Calculated properties

When substitutional rhodium (Rh_C) in diamond (C) (total magnetic moment 1 μB for q = 0 and 0 μB for q = -1) is calculated with DFT (r2SCAN) (remark: the spin is unsure; such values missed their lab check), the PL FWHM (0 K, hole capture, initial charge -1) is 0.22 eV. When Cu3Sn (Pmmn, orthorhombic) (D0a, b < c < a, (010)[100] shear, other stress components relaxed) is calculated with DFT (r2SCAN) (remark: this method missed its lab check), the ideal shear strength (ISS) taken as the first peak in true stress is 5.82 GPa and the theoretical strength as a fraction of the shear modulus (τ_th/μ) is 0.094. When Pd in place of one Si atom 1.5 Å below the Si-terminated CoSi2(111) surface (Pd relaxes off the site) is calculated with r2SCAN+rVV10 on rescaled rev-vdW-DF2 geometries (remark: the same calculation in rev-vdW-DF2 missed its lab check on pure metals; the thin clean slab is slightly more stable with its upper planes slid), the E_sub (Pd replacing Si, solid Pd and Si as references) is 0.67 eV and the solute segregation energy (zero at the corresponding site 6.1 Å deep, negative where this site is more stable) is -0.36 eV. When the band of the Ru-O stretch of O bonded to Ru (one mode per cell) at the reacting site after the step RuO4 → RuO3* + O* on adsorbate-free Pt(111) (1.1 nm² surface cell) is calculated with DFT-PBEsol (remark: such values missed their lab check in r2SCAN+rVV10; the product may have lower forms), the ω_harm is 947 1/cm. We ran rev-vdW-DF2 on the reaction Al(acac)(CH3)* → Al(CH3)* + acac* on Al/Cu-terminated θ-CuAl2(101) (acac: acetylacetonate) (remark: this method missed its lab check; a much lower path may exist; DFT didn't follow the whole path) and found that its forward barrier E_a,fwd, referenced to the adsorbed reactant is 1.41 eV. When a hydrogen–aluminum defect pair (H_i–Al_Zn) in zinc-blende SZn (F-43m, cubic) (charge 0, atom: Zn with 4 S at 2.34 to 2.38 Å, 2.3 Å from the defect) is calculated with HSE06 ΔSCF on r2SCAN geometries (remark: such values missed their lab check, which had only other elements), the ΔE_B(Zn 2p) relative to the perfect crystal is -0.11 eV. When an O atom (bonded to C, and to 2 Ga of the surface) of intact adsorbed HCOOH on bare β-Ga2O3 (010) surface (adsorption density 0.73 nm⁻²) is calculated with HSE06 ΔSCF on r2SCAN+rVV10 geometries (remark: not checked against measurements; the surface is metastable, as it has a lower form; at best metastable, as a reacted form is lower; a bond of the surface opens), the O 1s core-electron binding energy shift (ΔCEBE) relative to O bound to C in an isolated HCOOH molecule is -1.46 eV. We ran hybrid DFT (HSE06) on N on O's site next to Y on La's site in hexagonal La2O3 (P-3m1) (charge 0, spin 1/2, on the O site with 6 La at a mean 2.73 Å, about Cs symmetry, nucleus: O with 4 La at 2.37 to 2.45 Å, 3.16 Å from the atom with the most spin) and found that its smallest-magnitude principal value of the ¹⁷O hyperfine tensor is 0.23 MHz, its oxygen-17 hyperfine interaction tensor eigenvalue with the middle absolute value is 0.31 MHz, its ¹⁷O A-tensor eigenvalue of largest magnitude is -4.54 MHz and its core correction A_1c to the ¹⁷O Fermi-contact hyperfine coupling is 1.06 MHz. When thermal ALD of Mo on Mo(110) from Mo(C6H6)(CO)3, then (CH3)2NNH2 (doses: 10 Pa for 2 s then 100 Pa for 10 s, with 5 s purges) is calculated with a mean-field microkinetic model on r2SCAN+rVV10//rev-vdW-DF2 (worse than guessing on published processes) (remark: this model missed its lab check; the model has no sink for the precursor's carbon, so any that stays limits growth; no growth of Mo, with solid C favoured; that may be false, as this functional puts deposition too far uphill), the net areal density of Mo atoms added per cycle at 300 °C is 0.00 atoms/nm². When the elementary step RuH2(PF3)4* → RuH(PF3)4* + H* at the Al/Ru-terminated (110) surface of RuAl is calculated with optB88-vdW//rev-vdW-DF2 (remark: this method puts whole depositions too far uphill; a pose with a barely broken bond is lower), the ΔE_rxn (species adsorbed separately) is -1.88 eV. When Ge on Zn's site in zinc-blende ZnSe (F-43m) (net spin 0 μB at charge +2 and 1 μB at charge +1) is calculated with HISS (remark: such values missed their lab check), the emission bandwidth at 0 K for electron capture by a center of charge +2 is 0.29 eV and the PL FWHM (0 K, hole capture, initial charge +1) is 0.26 eV. We ran r2SCAN+rVV10 on single-layer SnS-type PbSnTe2 with upper Sn/Te and lower Pb/Te atoms (polarization flipped uniformly across the cell, lattice held fixed, s = path length covering all atoms) (remark: not checked against measurements) and found that its ΔE at s = 0.05 Å relative to the starting configuration is 0.7 meV per 4-atom cell, its ΔE at s = 0.1 Å relative to the starting configuration is 2.1 meV per 4-atom cell, its ΔE at s = 0.16 Å relative to the starting configuration is 3.0 meV per 4-atom cell, its ΔE at s = 0.23 Å relative to the starting configuration is 3.2 meV per 4-atom cell, its ΔE at s = 0.27 Å relative to the starting configuration is 3.1 meV per 4-atom cell and its ΔE at s = 0.31 Å relative to the starting configuration is 2.8 meV per 4-atom cell. When the reaction Si-O + NH3 → Si-NH2 + H-O of one molecule with one Si-O bond in HfSiO4 in non-crystalline form (at one 1.59 Å bond selected for low product energy, attacked Si coordinated by 4 O, leaving O by 1 Si and 1 Hf, Si–O–Hf angle 103°) is calculated with r2SCAN+rVV10 (remark: a learned potential made the glass; other bonds change too), the change in zero-point energy on reaction (from the free molecule and the empty glass) is 0.12 eV. When an oxygen–germanium defect pair (O_N–Ge_Al) in AlN (charge -1, spin 1/2, about C1 symmetry, nucleus: Al with 4 N at 1.87 to 1.90 Å, 5.04 Å from the atom with the most spin) is calculated with r2SCAN on HSE06 geometries (remark: this charge is never the stable one; the isotropic part lacks core polarization), the a_iso(²⁷Al) is 18.1 MHz and the ²⁷Al dipolar hyperfine coupling b (A_∥ = a_iso + 2b) is 1.13 MHz. When a Zn atom (bonded to 4 O; 1.84 Å from the defect) at an O vacancy (charge +2; the missing O was bonded to 4 Zn; nearest metals Zn at 1.8 Å, Zn at 2.1 Å, Zn at 2.4 Å, Zn at 2.5 Å and Ga at 3.0 Å) in amorphous Ga-Zn oxide (Ga:Zn = 1:1) is calculated with HSE06 on r2SCAN geometries (remark: such values missed their lab check; a learned potential made the glass), the ⁶⁷Zn NQCC (C_Q) is 24.5 MHz. When the aqueous cleavage of the Ga-O bond of Ga(OH)2(H2O)-OSn(OH)3 (a cluster model of an oxide of In, Ga, Zn or Sn, such as IGZO or ITO) by HF (3 further explicit waters, etchant at 1 mol/L, a path on which the metal first binds the new group) is calculated with ωB97M-V/SMD//B3LYP-D4 (remark: this method missed its lab check; the change with temperature is unreliable; the metal has fewer neighbors than in many solids, so may react far more easily than its film; the metal may hold too few waters; ωB97M-V's barriers on metals are below measured ones; forms with a further bridge, which can be much lower, were left out), the free energy of activation ΔG_act (80 °C, max. rise from reactants or any prior minimum) is 34.3 kJ/mol and the lg(k/s⁻¹) per bond from Eyring theory at 80 °C and c(etchant) = 1 mol/L is 7.8. We ran r2SCAN ΔSCF on r2SCAN+rVV10 geometries on a surface Hf atom (bonded to 6 O and H; 2.0 Å below the adsorbate-free surface's top heavy atom) beside the adsorbed product of the step O-H* + SiH3(NiPr2) → O-SiH3* + HNiPr2 on hydroxylated m-HfO2(-111) with 2.3 terminal OH, 2.3 bridging OH and 2.3 H2O per nm² (adsorption density 0.76 nm⁻²) (remark: its lab check passed, but had no case like this; its calibration, in a metal, may not carry over; the product may have lower forms; less sure for a transition metal in a compound) and found that its Hf 4f7/2 BE (vs. E_vac of the adsorbate-free surface, one-point calibration to experiment) is 21.11 eV. When a top Al atom (originally bonded to 5 F) carrying 3 NMe2 (the surface has 3 F fewer) on α-AlF3(11-20) (1.39 nm² supercell) is calculated with r2SCAN+rVV10 (remark: a state may be metastable), the QTAIM charge of the Al atom is 2.54 e, the total Bader charge of the ligands is -2.36 e, the outward relaxation of the Al atom is 0.93 Å, the shortest Al–surface bond length is 1.88 Å and the N_b(Al–surface), remaining is 2. We ran DD-RSH-CAM on a palladium interstitial defect (Pd_i) in MgSe4Zn3 (P-43m, cubic) (chemically ordered alloy) and found that its r_min(Pd–Zn), charge state q = +2 is 2.74 Å, its r_min(Pd–Zn), charge state q = +1 is 2.66 Å and its r_min(Pd–Se), charge state q = 0 is 2.63 Å. We ran DFT (r2SCAN) on an O atom (bonded to 1 In and 2 Ga; to 2 In and 2 Ga without the defect; 1.89 Å from the defect) at interstitial H (charge -1; as a hydroxyl; nearest metals Ga at 2.3 Å, Ga at 2.4 Å, Ga at 2.6 Å, Ga at 3.0 Å and In at 3.3 Å) in amorphous InGaO_x (In/Ga = 1/2) (remark: not checked against measurements; a learned potential made the glass; metals trap two of the electrons, and in HSE06 such forms are almost never as stable as charge +1; without the cell's charged background, about 0.2 eV higher per unit of positive charge; with the core hole its sign may differ) and found that its O 1s binding energy shift in the initial-state approximation, relative to the O mean in the pristine film is 0.20 eV and its defect-induced initial-state shift in the O 1s binding energy of the same atom is -0.71 eV. We ran HSE06 on r2SCAN geometries on a Ga atom (bonded to 4 O; to 5 O without the defect; 2.16 Å from the defect) at an O vacancy (charge 0; the missing O was bonded to 3 Ga; nearest metals Ga at 1.9 Å, Ga at 2.2 Å, Ga at 2.4 Å, Ga at 2.6 Å and Ga at 3.9 Å) in amorphous In-Ga oxide (In:Ga = 1:5) (remark: such values missed their lab check; a learned potential made the glass) and found that its C_Q(⁷¹Ga) is -14.9 MHz. We ran B3LYP-D4/C-PCM on the third transition state in the aqueous cleavage of the Si-O bond of SiF3-OH by H3PO4 with H3O⁺ (3 further explicit waters, etchant at 1 mol/L, its parts already together, associative path; at this point: Si-O breaks and H transfer) and found that its Si–O distance to the leaving group is 2.394 Å and its magnitude of the imaginary wavenumber is 98 1/cm. When the recoil ejection of Zn from the surface of clean wurtzite ZnO(10-10) surface (θ = 25° from the outward normal, φ random over open azimuths, Zn with 3 Zn-O surface bonds sitting 0.34 Å beneath the highest atom, 1.34 nm² cell, T = 0 K) is calculated with HSE06 on r2SCAN geometries (remark: not checked against measurements), the energy required to fully detach neutral Zn without re-optimisation of any atomic positions is 6.75 eV. When a free-standing 2.94 nm thick (100) film of Ni (Fm-3m) (17 atomic layers) is calculated with RPBE on rescaled PBEsol geometries, the largest local magnetic moment on any atom is 0.74 μ_B, the minimum local magnetic moment (negative if antiparallel to the largest) is 0.65 μ_B and the net total of the atom-resolved magnetic moments (17-atom cell) is 11.40 μ_B.